Calculations on Ag2CuSn in Pmm2, #25 with DFT-PBEsol yield a distance from copper to the furthest atom in its first coordination sphere of 2.953 Å.
Calculations on YLuTa2O8 in P2, #3 with SevenNet-l3i5 (machine-learned potential) yield a bulk elastic modulus of 79 GPa.
Calculations on Li2RhScO4 in P-3m1, #164 with DFT-PBEsol yield a theoretical E_gap of 1.01 eV.
With DFT (LDA), we obtain for CuSnO2 in P4mm, #99 (+3% uniaxial strain along [001]) a DOS within ~0.2 eV of EF of 0.422 states/eV per atom and an average electron speed at the Fermi level of 3.342 10⁵ m/s.
Calculations on Ta3NbO10 in Pm (+4.5% shear strain between [100] and [010]) with DFT-PBE yield a me* of 0.67 m_0.
Calculations on Sn2ZrTiO6 in Amm2 (+1.5% biaxial strain in the (001) plane) with DFT (r2SCAN) yield a theoretical smallest direct gap of 2.278 eV.
With SevenNet-l3i5 (machine-learned potential), we obtain for BiPb2TaO6 in Amm2 a formation energy of -1.70 eV atom⁻¹.
Calculations on NiSi2 in Fm-3m, #225 (+1.5% uniaxial strain along [001]) with GFN1-xTB (tight binding) yield an E_strain of -0.370 meV/atom and an axial stress under uniaxial loading (tensile positive) of -0.368 GPa.
With revPBE, we obtain for YAlN2 in I41/amd, #141 (remark: doubtful: it includes the strain energy of another functional's geometry) a formation energy of -1.04 eV atom⁻¹.
Calculations on Ta2NbC3 in P-3m1, #164 (at 6 GPa) with DFT (r2SCAN) yield a theoretical E_gap of 0.00 eV.
Calculations on ZrSi3O8 in Fmm2, #42 (+1.5% biaxial strain in the (100) plane) with DFT (r2SCAN) yield a lattice parameter along the a axis of 5.365 Å, a b-axis lattice constant of 13.12 Å, a lattice constant c of 14.16 Å, a density of 2.022 g cm⁻³, a mean nearest-neighbour (NN) spacing of 1.644 Å and a distance from silicon to the closest atom in its first coordination shell of 1.612 Å.
With DFT-PBEsol, we obtain for PtCu3 in R-3m, #166 (on the lattice of CoCu3) a theoretical E_gap of 0.00 eV. As measured, unstrained PtCu3 (disordered fcc (A1), Fm-3m) has a band gap of 0 eV (metallic, no gap).